With r²SCAN + transition-state theory with r²SCAN vibrations, we obtain for the Pt vacancy at the Si-terminated Pt$_{2}$Si(110) surface (I4/mmm structure) (ideal cut, lowest-energy termination) (remark: this method missed its lab check on pure metals' adatoms; may not be converged with the cell's size) a log10 of the defect's own diffusion coefficient in cm²/s at 300 °C (across [-110]) of -12.6, a log10 of the surface mass-transport diffusivity δD in cm³/s at 100 °C (across [-110], stoichiometric crystal) of -32.5, a log10 of the surface mass-transport diffusivity δD in cm³/s at 300 °C (across [-110], stoichiometric crystal) of -24.7 and a log10 of the surface mass-transport diffusivity δD in cm³/s at 400 °C (across [-110], stoichiometric crystal) of -22.5.

Calculations on the Mo adatom on Al/Mo-terminated A15 Mo3Al(100) (ideal cut, lowest-energy termination) with RPBE + transition-state theory with r²SCAN vibrations (remark: the same calculation in r2SCAN missed its lab check on pure metals' adatoms; a lower path may exist; this ideal face wouldn't be stable in equilibrium) yield a log10 of the defect's own diffusion coefficient in cm²/s at 300 °C (along the faster of two perpendicular surface axes) of -20.3, a log10 of the surface mass-transport diffusivity δD in cm³/s at 100 °C (along the faster of two perpendicular surface axes, stoichiometric crystal) of -46.3, a log10 of the surface mass-transport diffusivity δD in cm³/s at 300 °C (along the faster of two perpendicular surface axes, stoichiometric crystal) of -33.7 and a log10 of the surface mass-transport diffusivity δD in cm³/s at 400 °C (along the faster of two perpendicular surface axes, stoichiometric crystal) of -30.2.